{"formula": "Sn2Ge8Se5STe4", "sg": "Amm2", "xc": "DFT-PBEsol", "remark": "doubtful: the cell and its end members may not have kept one structure", "alloy formation enthalpy from the I4mm parent compounds SnGe4Se3Te2 and SnGe4S3Te2 [meV per atom]": -3.899}